DFT results

monoclinic Cu$_2$CdSiSSe$_3$ (Cm, monoclinic); EV93; conduction-band effective mass: 0.16 m0